Formula & Space group & Case & Theory & Remark & Result \\
\hline
(100) orthorhombic GaAlBAs3 surface & Imm2, No. 44 & 7.5 Å thin film & MACE-MPA-0 (machine-learned potential) & - & surface energy γ 0.48 J/m² \\
tetragonal TaMo3 & P4/mmm, No. 123 & neutral point defect V_{Mo} (next to 4 Mo and 4 Ta), 32 atoms/cell & r2SCAN & - & density of states within about 0.4 eV of the Fermi energy 0.602 states/eV per atom \\
monoclinic Cs3KAg2SbAs & Pm, No. 6 & - & MACE-MPA-0 (machine-learned potential) & - & polycrystalline shear wave velocity 1.111 km s⁻¹; Debye temperature from elastic constants 109.5 K \\
(100) orthorhombic SrCaZnP2 surface & Cmc21, No. 36 & 8.2 Å thin film & SCAN+rVV10 & - & calculated energy gap 1.08 eV \\
orthorhombic Ti3Fe5RuGe3 & Imm2, No. 44 & - & PBEsol & - & volume per atom 12.0 A^3/atom \\
(110) cubic TaWCr2 surface & Fm-3m, No. 225 & 4.3 Å thin film & HSE06 & doubtful: it includes the strain energy of another functional's geometry & surface energy γ 3.41 J/m² \\
(110) tetragonal Ca5Pd4Ag surface & P4/mmm, No. 123 & 9.9 Å thin film & SG4 & - & density of states within about 0.2 eV of the Fermi energy 0.372 states/eV per atom \\
(001) monoclinic ZrTi2Nb6 surface & C2/m, No. 12 & 14.0 Å thin film & WC & - & density of states within about 0.2 eV of the Fermi energy 1.607 states/eV per atom \\
cubic Cr3Ir & Pm-3n, No. 223 & point defect Nb_{Cr}, 1/24 substitution & PBEsol & - & density of states within about 0.4 eV of the Fermi energy 1.349 states/eV per atom \\
(111) cubic Ca6Sn2O surface & Fm-3m, No. 225 & 5.6 Å thin film & PBEsol+D3(BJ) & - & electron work function 3.25 eV \\
LaRhAsO & P4/nmm & neutral La vacancy, 32-atom cell & optB88-vdW & - & density of states within about 0.4 eV of the Fermi energy 0.379 states/eV per atom \\
trigonal ZrTiWTe6 & P312, No. 149 & - & vdW-DF3-opt2 & - & density of states within about 0.4 eV of the Fermi energy 0.617 states/eV per atom \\
tetragonal Rb4KF5 & I4/m, No. 87 & - & LDA & doubtful: it includes the strain energy of another functional's geometry & E_f -2.83 eV/atom \\
hexagonal Sr3RhN3 & P63/m, No. 176 & point defect In_{Rh}, 1/4 substitution & LDA & - & density of states within about 0.4 eV of the Fermi energy 0.624 states/eV per atom \\
MgRhNiIn & F-43m & - & r2SCAN & - & E_f -0.38 eV/atom \\
V4Rh5 & I4/mmm & (100) surface, 8.0 Å film & r²SCAN+D3(BJ) & - & electron work function 4.26 eV \\
cubic VZn7 & Fm-3m, No. 225 & point defect Hf_{V}, 1/4 substitution & r²SCAN-L & - & density of states within about 0.4 eV of the Fermi energy 0.440 states/eV per atom \\
trigonal CrWCN & P3m1, No. 156 & - & MACE-MPA-0 (machine-learned potential) & - & single-crystal elastic constant C44 90.54 GPa; Poisson's ratio (Voigt–Reuss–Hill average) 0.329; speed of sound (longitudinal, polycrystalline) 6.049 km s⁻¹; polycrystalline shear wave velocity 3.053 km s⁻¹; Debye temperature from elastic constants 485.5 K \\
PtV2S6 & - & point defect W_{V} in a sheet, 1/6 substitution & vdW-DF2 & - & density of states within about 0.4 eV of the Fermi energy 0.306 states/eV per atom \\
(010) monoclinic Hg2Zn3S4Se surface & Cm, No. 8 & 5.9 Å thin film & HISS & - & calculated energy gap 2.95 eV \\
monoclinic Hf2ZnSi & P21/m, No. 11 & - & PET-MAD-S 1.6 (machine-learned potential) & - & E_f -0.60 eV/atom \\
orthorhombic In2AlN2As & Imm2, No. 44 & - & rev-vdW-DF2 & - & density of states within about 0.2 eV of the Fermi energy 0.042 states/eV per atom \\
(10-10) trigonal Co2NiGa3 surface & P-3m1, No. 164 & 7.0 Å thin film & PBEsol & - & calculated energy gap 0.00 eV \\
Fe4Ge & - & (110)-oriented slab, ca. 9 Å thick, outermost iron exchanged for osmium & HSEsol & - & calculated energy gap 0.00 eV \\